Simulation summary

Compound & Symmetry & Case & Theory & Remark & on-site force constant of Cr along the softest direction [eV/Å²] & Cr self-force constant in the principal direction of intermediate stiffness [eV/Å²] & on-site spring constant k_max of chromium in the direction of greatest stiffness [eV/Å²] \\
\hline
wurtzite ZnO & P63mc & Cr on Zn's site, charge +2, 2 unpaired electrons & r2SCAN & - & 26.5 & 29.0 & 29.0 \\
wurtzite AlN & - & substitutional chromium on the aluminum site, neutral defect with 3 unpaired electrons & HSE06 & from a small supercell, whose images affect the defect strongly; the force constants are rough & 17.0 & 18.0 & 22.3 \\
4H-SiC & P63mc & Cr on C's site, 4H polytype, quasi-cubic (k) C site, neutral, 2 unpaired electrons, Cr relaxed off the site, like an interstitial beside a vacancy & PBEsol & from a small supercell, whose images affect the defect strongly & 10.5 & 27.1 & 27.3 \\
corundum-type Ga2O3 & - & substitutional chromium on the gallium site, neutral defect with 3 unpaired electrons & r2SCAN & - & 23.0 & 24.9 & 24.9 \\